Calculations on the (100) surface of CsHg2InSe4 (I222) (13.7 Å film) with PBEsol yield an ionization potential of 5.26 eV.
Calculations on the (11-20) surface of Mn1 O6 Sr1 Te1 (P312, trigonal) (10.2 Å film) with BEEF-vdW yield an ionization potential of 6.01 eV.
Calculations on a 2D form of S1 Sb2 Se2 (R3m, rhombohedral) (1 layer) with rVV10 (remark: doubtful) yield an ionization potential of 6.11 eV.
Calculations on a 2D form of Cd1 I4 V1 (C2/m, monoclinic) (2 layers) with HSE06+D3 yield an ionization potential of 6.29 eV.
Calculations on the (100) surface of Ba1 Br3 Rb1 (Pmmn, orthorhombic) (9.8 Å film) with LDA yield an ionization potential of 6.20 eV.
Calculations on the (010) surface of Ge2 Si3 Sn1 (Cm, monoclinic) (6.0 Å film, hydrogen-capped) with PBEsol yield an ionization potential of 4.66 eV.
Experiment gives Te1 Zn1 (cubic) an ionisation energy of 5.76 eV (298 K, photoelectric threshold). Calculations on a 2D form of Te1 Zn1 (R-3m, rhombohedral) (1 layer) with r2SCAN+D3(BJ) yield an ionization potential of 5.27 eV.
Calculations on the (110) surface of Pb5 S3 Se2 (I4/mmm, tetragonal) (12.0 Å film) with HSE06 yield an ionization potential of 4.72 eV.